Q: What does r2SCAN meta-GGA give for N at the O position paired with N at the O position in cubic O$_{3}$Y$_{2}$ (in its lowest form at each charge) (remark: the supercell may bias an open shell's anisotropy; not checked against measurements)?
A: The lowest eigenvalue of the elastic dipole tensor in charge state +2, with the Fermi level at the VBM (positive for lattice expansion) is 0.7 eV, the P$_{2}$ (principal elastic dipole components ordered P$_{1}$ ≤ P$_{2}$ ≤ P$_{3}$, positive = expansive), q = +2, E$_{F}$ = E$_{VBM}$ is 6.6 eV and the maximum principal elastic dipole, charge +2, E$_{F}$ − E$_{VBM}$ = 0 (positive for expansion) is 11.3 eV.

Task: estimate the HSE06 hybrid DFT result for S at the O position paired with C at the O position in monoclinic HfO$_{2}$ (in its lowest form at each charge) (remark: the supercell may bias an open shell's anisotropy; not checked against measurements).
Answer: lowest eigenvalue of the elastic dipole tensor in charge state +1, with the Fermi level at the VBM (positive for lattice expansion) 3.2 eV, P$_{2}$ (principal elastic dipole components ordered P$_{1}$ ≤ P$_{2}$ ≤ P$_{3}$, positive = expansive), q = +1, E$_{F}$ = E$_{VBM}$ 11.7 eV and maximum principal elastic dipole, charge +1, E$_{F}$ − E$_{VBM}$ = 0 (positive for expansion) 16.7 eV

Task: estimate the HSE06 hybrid DFT result for Zn at the Al position paired with Mg at the Al position in α-Al$_{2}$O$_{3}$ (in its lowest form at each charge) (remark: the supercell may bias an open shell's anisotropy; not checked against measurements).
Answer: minimum principal component of the elastic dipole tensor for q = 0 (positive = expansive) 11.6 eV, second-largest principal component of the elastic dipole tensor for charge state 0 (positive if the defect expands the lattice) 15.0 eV and largest principal value of the elastic dipole tensor in charge state 0 (positive for lattice expansion) 17.1 eV

Q: What does HSE06 hybrid DFT give for Al on Si's site next to B on Si's site in 3C-SiC (F-43m) (in its lowest form at each charge) (remark: the pair may not be bound; not checked against measurements)?
A: The lowest eigenvalue of the elastic dipole tensor in charge state -2, with the Fermi level at the VBM (positive for lattice expansion) is -3.6 eV, the P$_{2}$ (principal elastic dipole components ordered P$_{1}$ ≤ P$_{2}$ ≤ P$_{3}$, positive = expansive), q = -2, E$_{F}$ = E$_{VBM}$ is -3.0 eV and the maximum principal elastic dipole, charge -2, E$_{F}$ − E$_{VBM}$ = 0 (positive for expansion) is -2.4 eV.

Q: What does r2SCAN meta-GGA give for Sn at the Ga position paired with Mn at the Ga position in GaN (in its lowest form at each charge) (remark: the pair may not be bound; not checked against measurements)?
A: The lowest eigenvalue of the elastic dipole tensor in charge state +2, with the Fermi level at the VBM (positive for lattice expansion) is 3.5 eV, the P$_{2}$ (principal elastic dipole components ordered P$_{1}$ ≤ P$_{2}$ ≤ P$_{3}$, positive = expansive), q = +2, E$_{F}$ = E$_{VBM}$ is 10.1 eV and the maximum principal elastic dipole, charge +2, E$_{F}$ − E$_{VBM}$ = 0 (positive for expansion) is 14.9 eV.

Task: estimate the HSE06 hybrid DFT result for N on As's site next to a vacancy of Ga in zinc-blende GaAs (F-43m) (in its lowest form at each charge).
Answer: lowest eigenvalue of the elastic dipole tensor in charge state -2, with the Fermi level at the VBM (positive for lattice expansion) -20.0 eV, P$_{2}$ (principal elastic dipole components ordered P$_{1}$ ≤ P$_{2}$ ≤ P$_{3}$, positive = expansive), q = -2, E$_{F}$ = E$_{VBM}$ -15.3 eV and maximum principal elastic dipole, charge -2, E$_{F}$ − E$_{VBM}$ = 0 (positive for expansion) -6.2 eV

Q: What does DD-r2SCAN give for the O vacancy paired with Nb at the Zr position in monoclinic O$_{2}$Zr (in its lowest form at each charge) (remark: the supercell may bias an open shell's anisotropy; not checked against measurements)?
A: The minimum principal component of the elastic dipole tensor for q = 0 (positive = expansive) is -5.9 eV, the second-largest principal component of the elastic dipole tensor for charge state 0 (positive if the defect expands the lattice) is -3.6 eV and the largest principal value of the elastic dipole tensor in charge state 0 (positive for lattice expansion) is -2.6 eV.

Task: estimate the DD-r2SCAN result for S on O's site next to interstitial F in α-quartz SiO2 (P3221) (in its lowest form at each charge) (remark: not checked against measurements).
Answer: lowest eigenvalue of the elastic dipole tensor in charge state -1, with the Fermi level at the VBM (positive for lattice expansion) 6.6 eV, P$_{2}$ (principal elastic dipole components ordered P$_{1}$ ≤ P$_{2}$ ≤ P$_{3}$, positive = expansive), q = -1, E$_{F}$ = E$_{VBM}$ 9.4 eV and maximum principal elastic dipole, charge -1, E$_{F}$ − E$_{VBM}$ = 0 (positive for expansion) 13.3 eV